DFT results

RPA, on RPBE's structures run on Ni₂ZnGa [No. 225], (110) facet, sites: 1 finished: RPA adsorption energy of H = -0.52 eV, RPA adsorption energy of CH₃ = 0.67 eV, RPA relative adsorption energy Ead(H) − Ead(CH₃) = -1.19 eV
the study of adsorption in the RPA (on RPBE's orbitals and r2SCAN's structures) run on IrBi₂ [No. 157], (0001) facet, sites: 1 finished: RPA adsorption energy of H = -0.06 eV, RPA adsorption energy of CO = 0.02 eV, RPA relative adsorption energy Ead(H) − Ead(CO) = -0.08 eV
RPA, on RPBE's structures run on HfTiC₂ [No. 166], (10-14) facet, sites: 1 finished: RPA adsorption energy of H = -0.50 eV, RPA adsorption energy of Cl = -0.75 eV, adsorption energy difference (H minus Cl) in the random phase approximation = 0.25 eV
RPA, on RPBE's structures run on BiCuS [No. 1], (001) facet, sites: 1 (remark: relaxed again to a volume 10% larger than its try's) finished: RPA adsorption energy of H = 0.35 eV, RPA adsorption energy of Cl = -0.40 eV, adsorption energy difference (H minus Cl) in the random phase approximation = 0.76 eV
RPA, on RPBE's structures run on BaPd₃Si [No. 74], (011) facet finished: RPA adsorption energy of H = -0.90 eV, RPA adsorption energy of CO = -1.42 eV, RPA relative adsorption energy Ead(H) − Ead(CO) = 0.52 eV
RPA, on RPBE's structures run on HfPd₅Tl₂ [No. 139], (001) facet, sites: 2 (remark: relaxed again to a c axis 6% longer than its try's) finished: RPA adsorption energy of H = 0.36 eV, RPA adsorption energy of CO = 0.10 eV, RPA relative adsorption energy Ead(H) − Ead(CO) = 0.27 eV
the study of adsorption in the RPA (on RPBE's orbitals and r2SCAN's structures) run on chalcopyrite ZnSiAs₂, (110) facet, sites: 1 finished: RPA adsorption energy of H = 0.02 eV
RPA, on RPBE's structures run on Li2Pd3Be2 [I4/mmm], (001) surface, sites: 2 finished: RPA adsorption energy of H = -0.30 eV, RPA adsorption energy of CO = -0.13 eV, RPA relative adsorption energy Ead(H) − Ead(CO) = -0.16 eV
RPA, on RPBE's structures run on WSi [No. 129], (001) facet, sites: 1 finished: RPA adsorption energy of H = -0.47 eV
RPA, on RPBE's structures run on TiCuGe [P4/nmm], (111) surface, sites: 1 finished: RPA adsorption energy of H = -0.61 eV, RPA adsorption energy of N = -0.71 eV, adsorption energy difference (H minus N) in the random phase approximation = 0.10 eV
RPA, on RPBE's structures run on NbRh₃Ga₂ [No. 129], (001) facet finished: RPA adsorption energy of H = -0.28 eV
RPA, on RPBE's structures run on D024 ZrPd₃ [No. 194], (0001) facet, sites: 2 finished: RPA adsorption energy of H = -0.58 eV, RPA adsorption energy of CO = -0.74 eV, RPA relative adsorption energy Ead(H) − Ead(CO) = 0.16 eV
RPA, on RPBE's structures run on Cu₂PtSiSe₄ [No. 121], (101) facet, sites: 1 finished: RPA adsorption energy of H = -0.51 eV
RPA, on RPBE's structures run on Mg₄HfPd₄Al [No. 65], (010) facet, sites: 2 finished: RPA adsorption energy of H = -0.06 eV
RPA, on RPBE's structures run on RuPt [No. 129], (001) facet finished: RPA adsorption energy of H = -0.45 eV, RPA adsorption energy of CO = -1.14 eV, RPA relative adsorption energy Ead(H) − Ead(CO) = 0.68 eV
RPA, on RPBE's structures run on antiperovskite Ni₃InN, (100) facet, sites: 1 finished: RPA adsorption energy of H = -0.06 eV
RPA, on RPBE's structures run on NiCuSb₂ [No. 164], (10-10) facet, sites: 1 finished: RPA adsorption energy of H = 0.07 eV, RPA adsorption energy of CO = -0.43 eV, RPA relative adsorption energy Ead(H) − Ead(CO) = 0.50 eV
RPA, on RPBE's structures run on MoAlB MAB phase [Cmcm], (010) surface, sites: 1 finished: RPA adsorption energy of H = -0.68 eV
RPA, on RPBE's structures run on Pt₂GaSi [No. 31], (101) facet, sites: 2 finished: RPA adsorption energy of H = -0.67 eV, RPA adsorption energy of CO = -0.21 eV, RPA relative adsorption energy Ead(H) − Ead(CO) = -0.45 eV
RPA, on RPBE's structures run on monoclinic CoGe [No. 12], (100) facet, sites: 1 finished: RPA adsorption energy of H = -0.65 eV, RPA adsorption energy of S = -1.36 eV, adsorption energy difference (H minus S) in the random phase approximation = 0.71 eV
RPA, on RPBE's structures run on Y2IrAg [Fm-3m], (110) surface, sites: 1 finished: RPA adsorption energy of H = -0.79 eV
RPA, on RPBE's structures run on Mg₂Cu [No. 140], (211) facet, sites: 1 finished: RPA adsorption energy of H = -0.34 eV
RPA, on RPBE's structures run on Rh₂GaAl [No. 225], (110) facet, sites: 1 finished: RPA adsorption energy of H = -0.36 eV
RPA, on RPBE's structures run on Nb₅Rh₆Sb₆ [No. 8], (001) facet, sites: 1 finished: RPA adsorption energy of H = -0.69 eV